DFT results

compound, space group, theory, result
Fe3Mn4Se8, P-3m1, r²SCAN, crystal density 5.82 g/cm³; energy relative to competing phases 62 meV/atom; cohesive energy 3.78 eV per atom; electronic DOS g(EF) 0.26 per eV per atom
AlGa3O6, Cm, r²SCAN, crystal density 5.42 g/cm³; energy relative to competing phases 5 meV/atom; cohesive energy 5.30 eV per atom
WZrTe4, P-6m2, r²SCAN+rVV10, crystal density 7.70 g/cm³; energy relative to competing phases 138 meV/atom; cohesive energy 4.51 eV per atom; electronic DOS g(EF) 0.24 per eV per atom
Mg3O2S, Pmm2, r²SCAN+rVV10, crystal density 2.69 g/cm³; energy relative to competing phases 89 meV/atom; cohesive energy 4.87 eV per atom